{"formula": "CaFe2Se4", "sg": "Cmmm, orthorhombic", "xc": "r²SCAN", "crystallographic density Dx [g/cm^3]": 4.28, "energy of cohesion [eV per atom]": 3.93}
{"formula": "RbTiCl3", "sg": "C2/c, monoclinic", "xc": "r2SCAN+U+rVV10", "crystallographic density Dx [g/cm^3]": 3.03, "signed distance to the hull of all other phases (positive above) [meV/atom]": -57}
{"formula": "Cs2Mg3SnSb4", "sg": "P4_2/mcm, tetragonal", "xc": "PBE", "crystallographic density Dx [g/cm^3]": 4.31, "signed distance to the hull of all other phases (positive above) [meV/atom]": -31, "energy of cohesion [eV per atom]": 2.44}
{"formula": "LaH2F", "sg": "Fm-3m, cubic", "xc": "r²SCAN", "crystallographic density Dx [g/cm^3]": 5.96, "energy of cohesion [eV per atom]": 4.17}
{"formula": "Ba3Nb2O8", "sg": "R-3, rhombohedral", "xc": "r²SCAN", "crystallographic density Dx [g/cm^3]": 5.31, "energy of cohesion [eV per atom]": 6.37}
{"formula": "Mn2Rh4AlSi", "sg": "R-3m, rhombohedral", "xc": "r²SCAN", "crystallographic density Dx [g/cm^3]": 8.98, "signed distance to the hull of all other phases (positive above) [meV/atom]": -27, "energy of cohesion [eV per atom]": 5.39, "density of states at the Fermi energy [per eV per atom]": 0.14}
{"formula": "hexagonal LiIO3", "xc": "r²SCAN", "crystallographic density Dx [g/cm^3]": 4.52, "signed distance to the hull of all other phases (positive above) [meV/atom]": -66, "energy of cohesion [eV per atom]": 3.27, "measured": "density 4.502 g/cm³ (305 K)"}
{"formula": "CaRu4Zn2Ge2", "sg": "I4/mmm", "xc": "r²SCAN", "crystallographic density Dx [g/cm^3]": 8.32, "signed distance to the hull of all other phases (positive above) [meV/atom]": 189, "energy of cohesion [eV per atom]": 4.39, "density of states at the Fermi energy [per eV per atom]": 0.87}